BEEF-vdW predicts that ordered MoSSe$_{0.5}$Te$_{0.5}$ (#11) has a reflectance (589 nm) of 37.22 %, a refractive index n (λ = 589 nm) of 3.655, an imaginary refractive index (589 nm) of 1.272, a refractive index n (λ = 193 nm) of 1.503 and an imaginary refractive index (193 nm) of 2.005.